Calculated properties

Calculations on randomly located niobium vacancy defects (V_Nb) in Al₃Nb (niobium trialuminide) (space group I4/mmm, No. 139) (D0₂₂-type, defect concentration 12% on the niobium sublattice, 3.1 per 100 sites overall) with DFT (PBEsol) yield an RMS atomic displacement from lattice sites of 0.06 Å and a largest principal strain against the perfect crystal at equal volume (in any cell, uncertain by up to 2 points) of 0.3 %. With DFT (PBEsol), we obtain for H atoms dispersed at random in the lattice interstices of Al₃Sc (scandium trialuminide) (space group Pm3̄m, No. 221) (c = 12.0/100 per lattice site, initialized at the position found in a DFT site search) (remark: the interstitials may not be on their most stable site) an RMS atomic displacement from lattice sites of 0.08 Å, a largest principal strain against the perfect crystal at equal volume (in any cell, uncertain by up to 2 points) of 0.3 %, an average number of aluminum atoms coordinating an interstitial of 2.4 and an average number of scandium atoms coordinating an interstitial of 2. Calculations on randomly placed interstitial O atoms in Ni2Si (space group Pnma) (6.2 per 100 lattice sites) with DFT (PBEsol) yield an RMS atomic displacement from lattice sites of 0.18 Å, a largest principal strain against the perfect crystal at equal volume (in any cell, uncertain by up to 2 points) of 2.1 %, an average number of silicon atoms coordinating an interstitial of 2 and an average number of nickel atoms coordinating an interstitial of 3.2. Calculations on H atoms dispersed at random in the lattice interstices of Ru (elemental ruthenium) (space group P6₃/mmc, No. 194) (6.2 defects per 100 lattice sites) with DFT (PBEsol) yield an RMS atomic displacement from lattice sites of 0.03 Å, a largest principal strain against the perfect crystal at equal volume (in any cell, uncertain by up to 2 points) of 0.1 % and an average number of ruthenium atoms coordinating an interstitial of 6. With DFT (PBEsol), we obtain for Ta randomly substituted for Si in TaSi₂ (tantalum disilicide) (space group P6₂22, No. 180) (concentration 5% on the silicon sublattice, 3.2 per 100 sites overall) an RMS atomic displacement from lattice sites of 0.06 Å and a largest principal strain against the perfect crystal at equal volume (in any cell, uncertain by up to 2 points) of 0.8 %. Calculations on randomly placed Mo vacancies in Mo3Si (space group Pm-3n) (6.2 per 100 lattice sites, or 8% of the Mo sites) with DFT (PBEsol) yield an RMS atomic displacement from lattice sites of 0.08 Å and a largest principal strain against the perfect crystal at equal volume (in any cell, uncertain by up to 2 points) of 0.8 %. Calculations on randomly placed Ti vacancies in TiSi (space group Pnma) (6.2 per 100 lattice sites, or 12% of the Ti sites) with DFT (PBEsol) yield an RMS atomic displacement from lattice sites of 0.10 Å and a largest principal strain against the perfect crystal at equal volume (in any cell, uncertain by up to 2 points) of 1.0 %. With DFT (PBEsol), we obtain for Ni randomly substituted for Si in NiSi (nickel monosilicide) (space group Pnma, No. 62) (concentration 12% on the silicon sublattice, 6.2 per 100 sites overall) (remark: many defects may have changed form on relaxing; a cell changed shape, which a film might not allow; not fully relaxed) an RMS atomic displacement from lattice sites of 0.24 Å and a largest principal strain against the perfect crystal at equal volume (in any cell, uncertain by up to 2 points) of 12.5 %. Calculations on O atoms dispersed at random in the lattice interstices of Ir (iridium) (space group Fm3̄m, No. 225) (2.9 defects per 100 lattice sites) with DFT (PBEsol) yield an RMS atomic displacement from lattice sites of 0.11 Å, a largest principal strain against the perfect crystal at equal volume (in any cell, uncertain by up to 2 points) of 0.1 % and an average number of iridium atoms coordinating an interstitial of 4. Calculations on Si randomly substituted for Hf in HfN (hafnium(III) nitride) (space group Fm3̄m, No. 225) (concentration 24% on the hafnium sublattice, 12.0 per 100 sites overall) with DFT (PBEsol) (remark: the lattice partly rebuilt itself on relaxing; not fully relaxed) yield an RMS atomic displacement from lattice sites of 0.34 Å and a largest principal strain against the perfect crystal at equal volume (in any cell, uncertain by up to 2 points) of 0.9 %. Calculations on randomly located iridium vacancy defects (V_Ir) in IrSi (iridium monosilicide) (space group Pnma, No. 62) (concentration 12% on the iridium sublattice, 6.0 per 100 sites overall) with DFT (PBEsol) (remark: part may come from the host's own distortion) yield an RMS atomic displacement from lattice sites of 0.16 Å and a largest principal strain against the perfect crystal at equal volume (in any cell, uncertain by up to 2 points) of 2.1 %. With DFT (PBEsol), we obtain for antisite mixing between the sublattices of AlMo₃ (space group Pm3̄n, No. 223) (long-range order parameter S = 0.75, with 1 fully ordered and 0 fully disordered) an RMS atomic displacement from lattice sites of 0.03 Å and a largest principal strain against the perfect crystal at equal volume (in any cell, uncertain by up to 2 points) of 0.1 %. Calculations on randomly located silicon vacancy defects (V_Si) in Mo₅Si₃ (pentamolybdenum trisilicide) (space group I4/mcm, No. 140) (concentration 17% on the silicon sublattice, 6.2 per 100 sites overall) with DFT (PBEsol) yield an RMS atomic displacement from lattice sites of 0.08 Å and a largest principal strain against the perfect crystal at equal volume (in any cell, uncertain by up to 2 points) of 0.9 %. Calculations on antisite disorder in ScAl (space group Pm-3m) (long-range order parameter 0.75, where 1 is ordered and 0 random) with DFT (PBEsol) yield an RMS atomic displacement from lattice sites of 0.25 Å and a largest principal strain against the perfect crystal at equal volume (in any cell, uncertain by up to 2 points) of 2.4 %. With DFT (PBEsol), we obtain for randomly located aluminum vacancy defects (V_Al) in RhAl (rhodium aluminide) (space group Pm3̄m, No. 221) (concentration 24% on the aluminum sublattice, 11.8 per 100 sites overall) an RMS atomic displacement from lattice sites of 0.09 Å and a largest principal strain against the perfect crystal at equal volume (in any cell, uncertain by up to 2 points) of 0.4 %. Calculations on randomly placed interstitial O atoms in Mo (space group Im-3m) (6.0 per 100 lattice sites) with DFT (PBEsol) (remark: not fully relaxed) yield an RMS atomic displacement from lattice sites of 0.15 Å, a largest principal strain against the perfect crystal at equal volume (in any cell, uncertain by up to 2 points) of 0.7 % and an average number of molybdenum atoms coordinating an interstitial of 5.1. With DFT (PBEsol), we obtain for randomly located titanium vacancy defects (V_Ti) in Al₃Ti (titanium trialuminide) (space group I4/mmm, No. 139) (D0₂₂-type, defect concentration 48% on the titanium sublattice, 12.0 per 100 sites overall) (remark: many defects may have changed form on relaxing; a cell changed shape, which a film might not allow) an RMS atomic displacement from lattice sites of 0.18 Å and a largest principal strain against the perfect crystal at equal volume (in any cell, uncertain by up to 2 points) of 6.2 %. Calculations on C atoms dispersed at random in the lattice interstices of Cu (copper) (space group Fm3̄m, No. 225) (5.8 defects per 100 lattice sites) with DFT (PBEsol) yield an RMS atomic displacement from lattice sites of 0.08 Å, a largest principal strain against the perfect crystal at equal volume (in any cell, uncertain by up to 2 points) of 0.4 % and an average number of copper atoms coordinating an interstitial of 6. With DFT (PBEsol), we obtain for randomly located nickel vacancy defects (V_Ni) in NiAl (nickel monoaluminide) (space group Pm3̄m, No. 221) (concentration 24% on the nickel sublattice, 11.8 per 100 sites overall) an RMS atomic displacement from lattice sites of 0.07 Å and a largest principal strain against the perfect crystal at equal volume (in any cell, uncertain by up to 2 points) of 0.2 %. Calculations on N atoms dispersed at random in the lattice interstices of Al (aluminium) (space group Fm3̄m, No. 225) (2.9 defects per 100 lattice sites) with DFT (PBEsol) yield an RMS atomic displacement from lattice sites of 0.05 Å, a largest principal strain against the perfect crystal at equal volume (in any cell, uncertain by up to 2 points) of 0.4 % and an average number of aluminum atoms coordinating an interstitial of 4. With DFT (PBEsol), we obtain for W randomly substituted for Si in WSi₂ (tungsten silicide) (space group I4/mmm, No. 139) (concentration 9% on the silicon sublattice, 5.8 per 100 sites overall) an RMS atomic displacement from lattice sites of 0.13 Å and a largest principal strain against the perfect crystal at equal volume (in any cell, uncertain by up to 2 points) of 1.3 %. Calculations on randomly located aluminum vacancy defects (V_Al) in AlZr (space group Cmcm, No. 63) (concentration 12% on the aluminum sublattice, 6.2 per 100 sites overall) with DFT (PBEsol) yield an RMS atomic displacement from lattice sites of 0.20 Å and a largest principal strain against the perfect crystal at equal volume (in any cell, uncertain by up to 2 points) of 1.6 %. Calculations on N atoms dispersed at random in the lattice interstices of CuAl₂ (copper dialuminide) (space group I4/mcm, No. 140) (6.2 defects per 100 lattice sites) with DFT (PBEsol) yield an RMS atomic displacement from lattice sites of 0.10 Å, a largest principal strain against the perfect crystal at equal volume (in any cell, uncertain by up to 2 points) of 2.1 % and an average number of aluminum atoms coordinating an interstitial of 4. With DFT (PBEsol), we obtain for Ni randomly substituted for Si in NiSi₂ (nickel disilicide) (space group Fm3̄m, No. 225) (concentration 9% on the silicon sublattice, 5.8 per 100 sites overall) an RMS atomic displacement from lattice sites of 0.12 Å and a largest principal strain against the perfect crystal at equal volume (in any cell, uncertain by up to 2 points) of 0.6 %.